DFT results

Calculations on tetragonal BeCu2I4 (101) (I-42m) (5.3 Å thick film) with SG4 yield a calculated band gap E_g of 2.7 eV.

Calculations on tetragonal plutonium oxyfluoride (P4/nmm) with r²SCAN+SOC (remark: doubtful) yield a calculated band gap E_g of 0.0 eV.

With HSE06, we obtain for tetragonal TaVSi (P4/nmm) a calculated band gap E_g of 0.0 eV.

Calculations on tetragonal Sc5ZrAu4 (110) (P4/mmm) (9.4 Å thick film) with r²SCAN+SOC yield a calculated band gap E_g of 0.0 eV.

With HSE06, we obtain for tetragonal Ag3CuAl2 (110) (P4mm) (10.7 Å thick film) a calculated band gap E_g of 0.0 eV.

With r2SCAN, we obtain for tetragonal CoPt4Zn (110) (P4/mmm) (5.8 Å thick film) a calculated band gap E_g of 0.0 eV.

Calculations on a thin (010)-oriented layer of Sc5HfZn6 (slab thickness ca. 14 Å, Miller indices {110} referred to the underlying cubic lattice) with HSE06 yield a calculated band gap E_g of 0.0 eV.

Calculations on tetragonal Ba2HfS2Se2 (100) (I4/mmm) (9.8 Å thick film) with HSE06 yield a calculated band gap E_g of 2.1 eV.

Calculations on monoclinic dicalcium silicate (001) (C2/c) (8.9 Å thick film) with HISS yield a calculated band gap E_g of 6.3 eV.

Calculations on trigonal Hf6In2N (P-3m1) with HISS yield a calculated band gap E_g of 0.0 eV.

Calculations on the (001) surface of LuNbO4 (C2/m) (13.5 Å film) with HSE06 yield a calculated band gap E_g of 4.8 eV.

Calculations on orthorhombic Zr2TiIr2In3 (Amm2) with HSE06 yield a calculated band gap E_g of 0.0 eV.

With HSE06, we obtain for cubic TiRuRhIn (110) (F-43m) (6.6 Å thick film) a calculated band gap E_g of 0.0 eV.

Calculations on cubic Co4AgSe8 (F-43m) with PBEsol yield a calculated band gap E_g of 0.0 eV.

Calculations on trigonal MgPbSnS3 (11-20) (P3m1) (7.9 Å thick film) with HSE06 yield a calculated band gap E_g of 2.0 eV.

With GAM, we obtain for ZrPd2Si2 (I4/mmm) a calculated band gap E_g of 0.0 eV.

With LC-ωPBE, we obtain for Ca3PCl3 perovskite a calculated band gap E_g of 7.7 eV.

With HISS, we obtain for Sc4GaGeC2 (P-6m2) a calculated band gap E_g of 0.0 eV.

With MN15, we obtain for Pb2MgGeSe4 (Pmm2) a calculated band gap E_g of 1.9 eV.

With HSE12s, we obtain for monoclinic Zr2TiC2 (010) (C2/m) (4.7 Å thick film) a calculated band gap E_g of 0.0 eV.

With LDA, we obtain for monoclinic Sc5AsSe5 (010) (C2/m) (8.1 Å thick film) a calculated band gap E_g of 0.0 eV.

Calculations on monoclinic CsAuSe3 (001) (C2/c) (10.6 Å thick film) with BLYP yield a calculated band gap E_g of 1.6 eV.

With HSE06, we obtain for tetragonal AgSnBi (100) (I4mm) (8.4 Å thick film) a calculated band gap E_g of 0.0 eV.

With PBEsol, we obtain for monoclinic Sc8Pt4Cu2ZnCd (P2/m) a calculated band gap E_g of 0.0 eV.